Crystal & Symmetry & Case & Functional & Remark & Result \\
\hline
the gas-phase dissociative electron attachment e⁻ + NbMe3 → NbMe2⁻ + CH3 & - & - & B2GP-PLYP-D3(BJ)//ωB97X-D3(BJ) & not checked against measurements; a ground state's spin is unsure & E$_{th}$ (thermochemical, 0 K) 2.23 eV \\
isolated neutral Ti–Fe atom pair & - & lowest electronic state found, positive when Fe carries the partial positive charge & scalar-relativistic r²SCAN & - & dipole moment at R = 1.1 Å -2.30 D; dipole moment at R = 1.2 Å -2.10 D; dipole moment at R = 1.3 Å -1.75 D; dipole moment at R = 1.4 Å -1.65 D; dipole moment at R = 1.5 Å -1.65 D \\
C impurity at the hcp Ru (11$\bar{2}$4)[1$\bar{1}$00] symmetric tilt GB & - & interstitial solute, areal density 3.1 nm⁻² & r2SCAN meta-GGA & - & minimum C-Ru distance 1.95 Å; Q$_{Bader}$ of solute C -0.76 e; expansion normal to the boundary relative to the clean boundary 0.13 Å \\
Li2AuSn & F-43m & r2SCAN structure & PBEsol + Boltzmann transport with a constant mean free path & the same calculation in r2SCAN missed its lab check & ordinary R$_H$ at 295 K (low-field limit, negative if electron-like) 2.25 ×10⁻¹⁰ m³/C \\